Simulation summary

Calculations on MnFeSnSe3 (Pm) with r2SCAN+rVV10 yield a ΔHf of -0.52 eV per atom.
Calculations on Co3Ni (P63/mmc) with PBEsol yield a ΔHf of -0.03 eV per atom.
Calculations on PdTaBO6 (#84) with r2SCAN yield a ΔHf of -1.79 eV per atom.
With r2SCAN+rVV10, we obtain for TcClF3 (#2) a ΔHf of -1.99 eV per atom.
Calculations on Sc2Mn3Fe (Cmcm) with r2SCAN yield a ΔHf of -0.07 eV per atom.
Calculations on Ir2Au3 (#164) with r2SCAN yield a ΔHf of 0.05 eV per atom.
Calculations on Mn3Ir (Cmcm) with r2SCAN yield a ΔHf of -0.35 eV per atom.
Calculations on ZnSn2SiO5 (#2) with r2SCAN+rVV10 yield a ΔHf of -1.93 eV per atom.
Calculations on Ca3WInAs5 (P-1) with r2SCAN yield a ΔHf of -0.70 eV per atom.
With r2SCAN, we obtain for Na4Mn2Sc3RhO10 (#164) a ΔHf of -2.52 eV per atom.
With r2SCAN, we obtain for Nb8C (#11) a ΔHf of -0.17 eV per atom.
Calculations on Sc2Si2N4Se (#166) with r2SCAN+rVV10 yield a ΔHf of -1.34 eV per atom.
Calculations on MgWAg2 (#10) with r2SCAN yield a ΔHf of -0.05 eV per atom.
With r2SCAN, we obtain for ScAlTiO5 (#55) a ΔHf of -3.39 eV per atom.
With r2SCAN, we obtain for Nb6Si5 (#72) (spin-restricted) a ΔHf of -0.63 eV per atom.
With r2SCAN, we obtain for Fe5Si3 (#140) (spin-restricted) a ΔHf of 0.05 eV per atom. In the lab, Fe5Si3 (P63/mcm) shows a formation enthalpy of -245 kJ/mol (298 K).
Calculations on strontium arsenide (#164) (spin-restricted) with r2SCAN yield a ΔHf of -1.32 eV per atom. Measurements on Sr3As2 (phase not stated) find a formation enthalpy of -147.3 kcal/mol (298 K).
With r2SCAN+rVV10, we obtain for TaSe (#12) a ΔHf of -0.65 eV per atom.
Calculations on TaMoSe4 (#2) with r2SCAN+rVV10 yield a ΔHf of -0.79 eV per atom.
With r2SCAN, we obtain for FeIr4Al2B (Amm2) a ΔHf of -0.56 eV per atom.
Calculations on La5As4H (#87) with r2SCAN yield a ΔHf of -1.52 eV per atom.
Calculations on Zn4TiO5 (Cmc21) with r2SCAN+U yield a ΔHf of -1.97 eV per atom.
With r2SCAN+rVV10, we obtain for V2MoO8 (#31) (spin-restricted) a ΔHf of -2.33 eV per atom.
Calculations on Sc6Mn3Ni7Ga2 (#12) with r2SCAN yield a ΔHf of -0.46 eV per atom.